Task: estimate the r2SCAN result for AgZnAl2 (C2/m).
Answer: absorptive part of the interband relative permittivity at 0.5 eV 74, absorptive part of the interband relative permittivity at 0.75 eV 67, absorptive part of the interband relative permittivity at 1 eV 55, absorptive part of the interband relative permittivity at 1.25 eV 39, absorptive part of the interband relative permittivity at 1.5 eV 31 and absorptive part of the interband relative permittivity at 2 eV 20

Q: What does r2SCAN+rVV10 give for Tb3SiBr3 (I4132)?
A: The absorptive part of the interband relative permittivity at 3 eV is 3.2 and the absorptive part of the interband relative permittivity at 5 eV is 3.4.

Task: estimate the r2SCAN result for Pt3AgB (platinum silver boride) (R-3m).
Answer: absorptive part of the interband relative permittivity at 0.5 eV 46, absorptive part of the interband relative permittivity at 0.75 eV 44, absorptive part of the interband relative permittivity at 1 eV 44, absorptive part of the interband relative permittivity at 1.25 eV 36, absorptive part of the interband relative permittivity at 1.5 eV 26 and absorptive part of the interband relative permittivity at 2 eV 14

Task: estimate the r2SCAN result for Y2Co2B2C (C2/m).
Answer: absorptive part of the interband relative permittivity at 3 eV 12 and absorptive part of the interband relative permittivity at 5 eV 7.2

Task: estimate the r2SCAN result for the Sr-Ac-Ga compound SrAcGa3 (Cmcm).
Answer: absorptive part of the interband relative permittivity at 0.5 eV 20, absorptive part of the interband relative permittivity at 0.75 eV 21, absorptive part of the interband relative permittivity at 1 eV 22, absorptive part of the interband relative permittivity at 1.25 eV 21, absorptive part of the interband relative permittivity at 1.5 eV 17 and absorptive part of the interband relative permittivity at 2 eV 18

Task: estimate the r2SCAN result for the Au-Sn compound AuSn (I4/mmm).
Answer: absorptive part of the interband relative permittivity at 0.5 eV 151, absorptive part of the interband relative permittivity at 0.75 eV 59, absorptive part of the interband relative permittivity at 1 eV 38, absorptive part of the interband relative permittivity at 1.25 eV 28, absorptive part of the interband relative permittivity at 1.5 eV 26 and absorptive part of the interband relative permittivity at 2 eV 19

Q: What does r2SCAN give for NbMoGaC (niobium molybdenum gallium carbide) (P63mc)?
A: The absorptive part of the interband relative permittivity at 3 eV is 20 and the absorptive part of the interband relative permittivity at 5 eV is 9.6.

Q: What does r2SCAN give for Nb2V2GeSi (P4mm)?
A: The absorptive part of the interband relative permittivity at 3 eV is 20 and the absorptive part of the interband relative permittivity at 5 eV is 8.2.